HSE06 predicts that BaSrScSbO6 [I-4] has a computed band gap E_g of 5.6 eV. HSE06 predicts that Cs2PbAs2 [Ibam] has a computed band gap E_g of 1.3 eV. r2SCAN gives Na2CuPO4 [Pc] (element: Na) an avg. E_bind of Na in the lattice of 3.48 eV per atom, a mean deinsertion voltage from the starting composition to the Na-free host of 3.48 V, a volume expansion on Na insertion, relative to the empty host of 36.7 %, a decomposition energy after full sodium extraction (negative if stable) of 189 meV per atom and a theoretical gravimetric energy density (Na-ion cathode) of 911 Wh/kg. r2SCAN+rVV10 gives GeSiH2Cl6 [Pmc21] a magnetization M of 0.0 Bohr magnetons per atom. HSE06 predicts that NaLi4F5 [C2/m] has a magnetization M of 0.0 Bohr magnetons per atom. r2SCAN+rVV10 gives Cu2MnTe2 [C2/c] a formation energy of -0.2 eV per atom. LDA predicts that SrSe7O15 [Pm] (compare: mixture) has a volume V calculated within the local density approximation (LDA) of 13.71 Å³ per atom and an E_f (LDA) of -1.172 eV per atom. PBE predicts that Cs3MoF6 [R-3m] has a ρ of 2.54 g/cm³, an energy relative to competing phases of 61 meV per atom and a cohesive energy E_c of 4.10 eV per atom.